DFT results

RPBE//r2SCAN+rVV10 gives the reaction AsH3(g) + Cl* → AsH2* + HCl(g) (exchange with a surface group; the molecule's H atom bonds to the surface group's Cl atom, and the rest of the molecule stays on the surface) at a surface Ga atom on (110) face of GaP, otherwise bare (with H bonded to a neighboring P, cell area 1.25 nm²) (remark: not checked against measurements) a pre-reaction adsorption energy (negative = energetically favorable) of -0.25 eV, an E_rxn (non-interacting reactants to non-interacting products) of 0.86 eV, an energy of reaction with all products still adsorbed, relative to the isolated reactants of 0.88 eV and a desorption energy of the gaseous byproduct of -0.02 eV.
PBEsol on HSE06 geometries gives an O vacancy (charge +2; 2.9 Å into the amorphous SiO2 from the interface; nearest its centre are O at 2.3 Å, Si at 2.4 Å and O at 2.5 Å) in a stack of amorphous SiO2 capped with amorphous Al2O3 (remark: atoms' shifts narrowly missed their lab check; one small model of the interface) a defect-induced initial-state O 1s CLS of a single atom at 2.3 Å from the centre of the defect of 2.34 eV, a defect-induced initial-state Si 2p CLS of a single atom at 2.4 Å from the centre of the defect of 2.65 eV, a defect-induced initial-state O 1s CLS of a single atom at 2.5 Å from the centre of the defect of 2.17 eV, a defect-induced initial-state O 1s CLS of a single atom at 2.6 Å from the centre of the defect of 2.39 eV, a defect-induced initial-state Si 2p CLS of a single atom at 2.7 Å from the centre of the defect of 1.97 eV and a defect-induced initial-state O 1s CLS of a single atom at 2.8 Å from the centre of the defect of 1.85 eV.
r2SCAN gives a Zn atom (bonded to 4 O at 1.97 to 2.00 Å) in amorphous In-Zn oxide (In:Zn = 1:5) (defect-free, quenched sample 3) (remark: such values missed their lab check; a learned potential made the glass) a zinc-67 quadrupolar coupling C_Q of 4.9 MHz and a quadrupolar asymmetry parameter η_Q of 0.31.
r2SCAN predicts that an interstitial Cl atom in pentatitanium trisilicide (P63/mcm, No. 193) (ground-state configuration, Cl adjacent to 6 Ti) has a lowest of the three local vibrational mode energies of Cl (host atoms fixed) of 36 meV, a second-lowest of the three local vibrational mode energies of Cl (host atoms fixed) of 38 meV and a highest of the three localised-mode energies of chlorine (frozen host) of 38 meV.
PBEsol on r2SCAN+rVV10 geometries gives the Au(001)/w-Al0.67Sc0.33N(0001)/Au(001) capacitor in short circuit (t_FE = 8 cation layers, ordered alloy (minority-cation zigzag chains), Au (fcc) strained to the FE, abrupt interfaces, single domain) (remark: not checked against measurements) a through-thickness electric field in the film (positive along P, negative against it) of -3.2 MV/cm.
RPBE on r2SCAN geometries predicts that vacancy-mediated Bi diffusion in IrAl (Pm-3m, No. 221) (substituting for Ir, as a complex with a vacant Ir site) (remark: the same calculation in r2SCAN missed its lab check; may not be converged with the cell's size; an upper bound) has a diffusion activation energy at constant vacancy concentration of 3.30 eV.
PBEsol on HSE06 geometries gives a pair made of a Cd atom occupying a Ga lattice site and a Cd atom occupying a Ga lattice site in gallium nitride (charge +1, spin 3/2, about C1 symmetry, nucleus: Cd with 4 N at 2.12 to 2.23 Å, part of the defect, 2.17 Å from the atom with the most spin) a N↑ − N↓ in the atom's Voronoi cell of 0.065 electrons.
r2SCAN gives interstitial Cu near the interface of SiO2 on Si3N4 (0.5 Å into the amorphous SiO2 from interface 2, bonded to 2 N + 2 O at charge +2, bonded to 1 N + 1 O + 2 Si at charge -1) (remark: one site in one model; one charge is only metastable; its depth differs with its charge; the same calculation in HSE06 missed its lab check) a (+2/+1) charge transition level above the VBM of amorphous Si3N4 of -0.37 eV.
r2SCAN+rVV10 predicts that the etch step (*Si)GeF3 + HF(g) → *SiH + GeF4(g) (HF breaking the last Ge-Si back bond; once the site has reacted with 2 HF) on Si0.5Ge0.5(100)-(2×1):H (one H per dimer atom) (at the Ge atom initially coordinated to three F at 1.73, 1.75 and 1.75 Å and one Si at 2.39 Å, breaking the 2.39 Å bond, 1.22 nm² supercell) (remark: this method missed its lab check on barriers; may include the relief of strain in an etched pit; one random arrangement of the alloy) has a reverse activation barrier with respect to the adsorbed final state of 1.74 eV.
r2SCAN+rVV10//rev-vdW-DF2 gives SiH2Cl adsorbed on Ni/Si-terminated NiSi(111) precovered with 0.6 iPr-dad per nm² (1.54 nm² cell, iPr-dad: 1,4-diisopropyl-1,4-diazabutadiene) (remark: the same calculation in rev-vdW-DF2 missed its lab check on clean surfaces; the clean surface's cell may differ in width) a ΔE_ads relative to the clean surface (positive = weaker adsorption) of -0.08 eV.
HSE06 predicts that a pair made of a Cl atom occupying a C lattice site and a Ga atom occupying a Si lattice site in 4H-silicon carbide (P63mc, No. 186) (4H polytype, charge -1, spin 1/2, on the hexagonal site of C and the hexagonal site of Si, about C1 symmetry, nucleus: Si with 4 C at 1.88 to 1.89 Å and 1 Si at 2.64 Å, 2.64 Å from the atom with the most spin) has a N↑ − N↓ in the atom's Voronoi cell of 0.057 electrons, a s-projected spin magnetization within the atom's PAW sphere of 0.003 electrons, a net p-electron spin within the atom's projector augmented-wave sphere of 0.002 electrons and an atomic d spin population ρ_d (PAW sphere) of 0.014 electrons.
rev-vdW-DF2//r2SCAN+rVV10 gives the etch step (*N)2(*NH)SiF + HCl(g) → (*N)(*NH)SiClF + *NH (HCl breaking the Si-N back bond (to *N)) on a-Si3N4 with coverages of 4.3 nm⁻² for F and 4.3 nm⁻² for NH (1.16 nm² slab cell, reaction at the Si with starting bonds of 1.59 Å to F and 1.69, 1.80 and 1.84 Å to N, of which the 1.80 Å one is cleaved) (remark: r2SCAN+rVV10 missed its lab check on barriers; a ligand bridges two atoms, which the equation doesn't show; its edge-sharing tetrahedra may be unusually reactive; one patch of a glass that a learned potential made; one site of one small amorphous model; the surface is metastable, as it has a lower form) an activation energy of the reverse reaction of 0.38 eV.
r2SCAN gives a Ga atom (neighbours O at 1.85, 1.86, 1.89 and 1.93 Å; nearest metal Ga at 2.87 Å; 2.38 Å from the defect) at interstitial H (charge +1; as a hydroxyl; nearest metals Ga at 2.4 Å, Ga at 2.6 Å, In at 2.6 Å, Zn at 2.8 Å and In at 3.3 Å) in amorphous In-Ga-Zn oxide (In:Ga:Zn = 1:4:1) (remark: not checked against measurements; a learned potential made the glass; includes a lasting rearrangement of the glass; without the cell's charged background, about 0.2 eV higher per unit of positive charge; with the core hole its sign may differ) an initial-state Ga 1s core-level binding energy shift relative to the Ga average in the defect-free film of 0.38 eV and a Ga 1s binding energy shift without final-state effects, relative to the same atom in the absence of the defect of 0.47 eV.
PBEsol on HSE06 geometries gives Hf on Ga's site next to a vacancy of Ga in β-Ga2O3 (C2/m) (charge 0, spin 1, on the Ga site with 4 O at a mean 1.84 Å and the Ga site with 4 O at a mean 1.84 Å, about C2h symmetry, nucleus: Hf with 6 O at 2.06 Å, part of the defect, 3.68 Å from the atom with the most spin) a N↑ − N↓ in the atom's Voronoi cell of -0.001 electrons.
r2SCAN with HSE06 band edges predicts that Co on In's site in InAlP2 (P-4m2) (remark: a charge may not be stable; this method missed its lab check) has a lowest stable defect charge state of -2 e.
rev-vdW-DF2//r2SCAN+rVV10 gives the etch step (*O)SiF3 + FNO(g) → *ONO + SiF4(g) (FNO breaking the last Si-O back bond; once the site has reacted with 2 HF) on amorphous SiO2 surface with 4.1 fluorine atoms per square nanometer (at the Si atom initially coordinated to three F at 1.56, 1.57 and 1.57 Å and one O at 1.60 Å, breaking the 1.60 Å bond, 1.45 nm² supercell) (remark: not checked against measurements; a better way to the gas may need less; one patch of a glass that a learned potential made; one site of one small amorphous model; the surface is metastable, as it has a lower form) a desorption energy E_des of the volatile product of 0.04 eV.
rev-vdW-DF2 predicts that an ordered monolayer of the phosphonic acid C11H23O3P (R-PO(OH)2 → RPO3H* + ½ H2, R = undec-10-enyl) on pristine Al(111) (grafting density 3.63 molecules/nm², 1 per simulation cell) (remark: this kind of calculation missed its lab check) has a molecular layer thickness, taken as the vertical distance from the uncoated surface's top atom to the layer's top atom, H not counted of 11.9 Å.
rev-vdW-DF2 predicts that the band of the bend of CH bonded to two C and Hf (mixed with the C-C stretch of CH bonded to two C and Hf; the 4th highest in wavenumber of 6 such; 2 modes per cell) at the reacting site after the step HfCp(NMe2)3 → Hf(C5H5)(NMe2)2* + NMe2* on p(2×2) asymmetric-dimer phase of bare Si(100) (1.2 nm² per periodic cell) (remark: the product may have lower forms) has an ω_harm (intensity-weighted mean) of 1004 1/cm.
r2SCAN-D4//ωB97X-D3(BJ) gives the reactant complex of the gas-phase protolysis Pt(MeCp)(CH3)2F + HF → Pt(MeCp)(CH3)F2 + CH4 (calculated as a singlet) (remark: not checked against measurements) a ΔH(298 K) relative to separated reactants of -70.6 kJ/mol.
ωB97X-D3(BJ) gives gaseous ZrPh(OMe)3⁺ (doublet, rearranged, cation of: trimethoxo(phenyl)zirconium) a Zr Hirshfeld charge of 0.79 e and a Zr Hirshfeld spin population of 0.01.
PBEsol gives substitutional Ru (for Ni) at the NiAl/wurtzite-AlN (110)/(000-1) coincidence interface, AlN N-terminated (one solute atom per 0.93 nm², with AlN strained 3.7% and -2.7% to fit a 8:11 surface-cell match at 12.4° rotation) (remark: the same calculation in r2SCAN missed its lab check; an idealized interface, with no sites tried inside the AlN; the conductor would break within itself first) a Rice-Wang strengthening energy per solute atom (positive = strengthening, negative = embrittling), solute remaining on the NiAl surface of 0.24 eV.
ωB97M-V/SMD//B3LYP-D4 predicts that the reaction Si(OH)2(OSiH3)(CH2NH2) + H3PO4 → Si(OH)2(CH2NH2)(OP(O)(OH)2) + SiH3(OH) in aqueous solution (1 mol dm⁻³ in pure water, undissociated forms, no explicit solvent) (remark: checked against only a few measurements) has a Gibbs free energy of reaction at 25 °C of -52.0 kJ/mol and an E_el(products) − E_el(reactants) of -68.7 kJ/mol.
B3LYP-D4/C-PCM gives the first transition state in the aqueous cleavage of the Hf-O bond of Hf(OH)F2-OHf(OH)3 (a cluster model of HfO2) by F⁻ (3 further explicit waters, etchant at 1 mol/L, a path on which the metal first binds the new group; at this point: Hf-F forms) a Hf–O distance to the leaving group of 2.143 Å, an imaginary frequency magnitude of 88 1/cm, a d(Hf–F) of the forming bond of 3.372 Å and an angle between the forming bond and the leaving-group bond of 90 degrees.
PBEsol on HSE06 geometries predicts that a pair made of a Ti atom occupying an Al lattice site and an Y atom occupying an Al lattice site in aluminum nitride (charge 0, spin 1/2, about Cs symmetry, nucleus: Al with 4 N at 1.87 to 1.90 Å, 3.17 Å from the atom with the most spin, mean of 2 alike) has a ²⁷Al C_Q of 1.79 MHz and a N↑ − N↓ in the atom's Voronoi cell of 0.006 electrons.
r2SCAN+rVV10//rev-vdW-DF2 predicts that AlH(CH3)2 adsorbed on the CH3-precovered Al-terminated Al3Ta(110) surface (8.6 CH3/nm²) (slab cell with a surface area of 1.4 nm²) (remark: the same calculation in rev-vdW-DF2 missed its lab check on clean surfaces; an adsorbed state may be short-lived; the layer has a lower arrangement that the search missed) has an adsorption energy E_ads (negative = bound) of -0.57 eV.
PBEsol on HSE06 geometries gives a Hf atom occupying an Al lattice site in θ-alumina (C2/m, No. 12) (charge 0, spin 1/2, on the Al site with 6 O at a mean 1.93 Å, about Cs symmetry, nucleus: Hf with 6 O at 2.04 to 2.25 Å, part of the defect and with the most spin) (remark: hardly checked against measurements for such a metal; the orbital term is left out, and may be large; the isotropic part lacks core polarization) a ¹⁷⁷Hf Fermi contact hyperfine interaction of 238 MHz and a ¹⁷⁷Hf anisotropic hyperfine parameter b (A∥ = a + 2b) of -10.4 MHz.
ωB97M-V/SMD//B3LYP-D4 with no outer waters gives the aqueous [MoO(C6H4O2)(C6H5O2)2] complex (distorted octahedral, singlet, ligand bound by 4 phenolic O and 1 phenolic OH, protonated at coordinated phenolic O and phenolic O; ligand, in any protonation state: catecholate) a lowest Wiberg bond order from Mo to the ligand's phenolic O of 0.68, a highest Wiberg bond order from Mo to the ligand's phenolic O of 0.80, a Wiberg bond order from Mo to the ligand's phenolic OH of 0.15 and a Mo–O(oxo) WBI of 1.83.
rev-vdW-DF2 predicts that the reaction SiN(CH2CH(CH3)(O))(CH3)2* → dmap* + Si* on Ni(111) (dmap: 1-dimethylamino-2-propoxide) (remark: not checked against measurements) has a reaction energy with each species adsorbed separately of -0.32 eV.
rev-vdW-DF2 gives an ordered monolayer of the carboxylic acid C12H25NO2 (R-COOH → RCOO* + ½ H2, R = 11-aminoundecyl) on pristine Co(0001) (grafting density 4.76 molecules/nm², 1 per simulation cell) a number of tail bonds in the gauche conformation of 0 per cell, an average number of molecule–surface bonds of 2 per molecule and an average O–Co bond length (molecule–surface) of 1.98 Å.
harmonic transition-state theory on RPBE//rev-vdW-DF2 predicts that TaF5* → TaF4* + F* over Si-terminated TaSi2(10-12) in the presence of 3.9 N(CH3)2 per nm² (slab cell with a surface area of 1.53 nm²) (remark: the layer rearranges into a higher form than its reference, and a lower one may exist; may be too fast, as any rise to the separated fragments isn't counted; the reactant is unbound in this method, so this means little) has a log10 of the forward rate constant in s⁻¹ at 200 °C of -20.5, a log10 of the forward rate constant in s⁻¹ at 300 °C of -15.1 and a log10 of the forward rate constant in s⁻¹ at 400 °C of -11.3.
ωB97M-V/SMD//B3LYP-D4 gives aqueous Si–N bond breaking in SiF3–N(SiH3)2 (model cluster for silicon nitride) by H2O2 without breaking H2O2's O–O bond (with 3 extra explicit water molecules and 1 M etchant, via an associative route) (remark: this method missed its lab check) an electronic energy of the post-reaction complex with respect to the separated reactants of -58.7 kJ/mol.
HSE06 on r2SCAN+rVV10 geometries predicts that polar Pca2₁ Hf0.5Zr0.5O2 containing Y on 12.5% of cation sites together with compensating O-site vacancies on 3.12% of O sites (biaxially strained (0%) (111) film, single Hf14Zr14Y4O62 SQS, coherent polarization reversal, O-crossing path through Pbcm (cation planes traversed)) has a calculated E_gap (at the transition state) of 4.86 eV.